Computed values

Compound & Space group & System & Theory & Result \\
\hline
Ti$_{3}$V$_{2}$Ga$_{6}$ & Pmmn, orthorhombic & - & DFT-r2SCAN & NN Ga–Ga separation 2.54 Å; nearest-neighbour V–Ga distance 2.56 Å; nearest-neighbour Ti–Ga distance 2.63 Å \\
TiNiSi-type HoPdAl & - & - & DFT-r2SCAN & Ho 5d PDOS per atom integrated over occupied states 2.1; Ho 5d-band center vs. E$_{F}$ (occupied states) -2.59 eV; Pd 4d PDOS per atom integrated over occupied states 9.2; Pd 4d-band center vs. E$_{F}$ (occupied states) -3.98 eV; Al 3p PDOS per atom integrated over occupied states 2.3; Al 3p-band center vs. E$_{F}$ (occupied states) -2.80 eV \\
Tl$_{2}$Sc$_{2}$TeS$_{6}$ & C2/m, monoclinic & - & r²SCAN+rVV10 shifted to the HSE06 gap & long-wavelength index of refraction 3.03; ε$_{inf}$ 9.15; index of refraction n for 589 nm light 3.71; long-wavelength Δn 0.206; Δn at 589 nm 0.652; direct-transition absorption onset at α = 1 × 10⁴ cm⁻¹ 2.24 eV \\
SrCo$_{2}$Zn$_{3}$ & P6/mmm, hexagonal & - & DFT-r2SCAN & formation energy 0.00 eV per atom \\
Ba$_{2}$Ru$_{3}$O$_{10}$ & C2/m, monoclinic & - & DFT-r2SCAN & compression modulus 64 GPa \\
GeAs$_{4}$Te$_{7}$ & P$\bar{3}$m1, trigonal & - & r²SCAN+rVV10 shifted to the HSE06 gap & index of refraction at 589 nm for light polarized perpendicular to the c-axis 4.54; RI at 589 nm (along c) 5.77 \\
Zn3P2S8 & P-4n2 & - & DFT-r2SCAN & m* of holes parallel to the (001) plane 1.6 m0; hole effective mass along c 0.95 m0 \\
La$_{2}$FeAl$_{4}$Ge$_{2}$ & I4/mmm, tetragonal & - & DFT-r2SCAN & volume dependence of the magnetic moment, ∂ln m/∂ln V 0.83; bulk modulus (K) 77.0 GPa \\
orthorhombic CaFeO$_{3}$ & - & - & r²SCAN+U & real part of the dielectric constant at a wavelength of 633 nm 3.9; imaginary part of the dielectric function at 633 nm 4.7 \\
C$_{32}$H$_{36}$N$_{2}$ & P$\bar{1}$, triclinic & - & r²SCAN+rVV10 & average net Bader charge per C atom 0.05 e; average net Bader charge per H atom 0.02 e; average net Bader charge per N atom -1.17 e \\
TlBeScS3 & Cmcm & - & DFT-r2SCAN & formation energy -1.43 eV per atom \\
FePa2S6 & P21/c & - & DFT-r2SCAN & average net Bader charge per Fe atom 1.12 e; average net Bader charge per Pa atom 2.33 e; average net Bader charge per S atom -0.96 e \\
K$_{2}$Hg(BrO$_{3}$)$_{2}$(NO$_{3}$)$_{2}$ & Pnnm, orthorhombic & - & r²SCAN + SOC & spin splitting of the valence band 0.00 meV; valence-band linear Rashba/Dresselhaus spin-splitting coefficient 0.00 eV Å; spin-orbit-induced spin splitting in the conduction band 0.00 meV; linear spin-splitting coefficient of the conduction band 0.00 eV Å \\
CuNpBr$_{6}$ & C2, monoclinic & - & r²SCAN+U+rVV10 & local magnetic moment on Cu -0.44 μB; local magnetic moment on Np 2.90 μB \\
SbOF & Pnma, orthorhombic & Sb-121 Mossbauer data & r²SCAN+rVV10 & Sb isomer shift δ (vs. InSb) -6.58 mm/s; quadrupole coupling eQV_zz at the Sb site 17.41 mm/s; Sb-site V$_{zz}$ -39.7 ×10²¹ V/m²; Sb-site field-gradient asymmetry parameter 0.30 \\
LuMg2MnH8 & P-3m1 & - & DFT-r2SCAN & ab-plane effective electron mass 0.52 m0; electron mass parallel to the c-axis 1.2 m0 \\